Computed values

| Compound | Space group | Method | Remark | Result |
|---|---|---|---|---|
| orthorhombic potassium copper niobium selenide (K2CuNbSe4) | Fddd, no. 70 | r²SCAN+rVV10 | - | density 4.03 g/cm³; energy above competing phases 8 meV/atom; cohesive energy 4.02 eV/atom |
| rhombohedral manganese ruthenium bromide (MnRuBr6) | R-3, no. 148 | r²SCAN+U+rVV10 | the magnetic order is undecided | largest atomic moment 4.48 μB; magnetisation 0.17 T; size of the spin polarisation at Fermi level 100 %; lead of parallel spins over the best other order 5 meV per magnetic atom |
| monoclinic magnesium vanadium oxide (MgVO3) | Cc, no. 9 | r²SCAN+U | - | density 4.15 g/cm³; energy above competing phases 54 meV/atom |
| RbCa(OH)3 | P1 | r²SCAN+rVV10 | - | formation energy -1.80 eV per atom |
| trigonal AgBiP2Se6 | P-31c, no. 163 | r²SCAN+rVV10 | - | density 5.45 g/cm³; energy above competing phases -14 meV/atom; cohesive energy 3.14 eV/atom |
| monoclinic cesium cobalt fluoride (Cs3Co2F10) | Pm, no. 6 | r²SCAN+U | the magnetic order is undecided | largest atomic moment 1.74 μB; magnetisation 0.10 T; lead of parallel spins over the best other order 0.0 meV per magnetic atom |
| rhombohedral sodium thioantimonate (Na3SbS4) | R3c, no. 161 | r2SCAN | - | net magnetic moment 0.00 μB per atom |
| tetragonal potassium nickel iron oxide (K2NiFeO4) | I-4, no. 82 | r2SCAN | - | largest atomic moment 3.40 μB; magnetisation 0.19 T; lead of parallel spins over the best other order -415.3 meV per magnetic atom |
| tetragonal aluminum molybdenum oxide (Al2MoO6) | P42/mnm, no. 136 | r2SCAN | - | net magnetic moment 0.00 μB per atom |
| CsFeSe2 | Ima2 | r2SCAN | - | density 4.46 g/cm³; energy above competing phases 100 meV/atom; cohesive energy 3.49 eV/atom |
| tetragonal lithium thioantimonate (Li3SbS4) | I-42m, no. 121 | DD-r²SCANH with spin-orbit coupling | - | calculated band gap 4.23 eV |
| perovskite CaRhO3 | - | r2SCAN | - | spin polarisation of a current along its best direction 0.0 %; largest altermagnetic splitting 0.00 eV; mean altermagnetic splitting 0.000 eV |